## La$_6$PS$_5$ (C2/m, #12)
r2SCAN+rVV10 results
mean atomic volume: 25.6 Å^3/atom

## Ba3Pd3In (Cmcm)
r2SCAN results
mean atomic volume: 29.4 Å^3/atom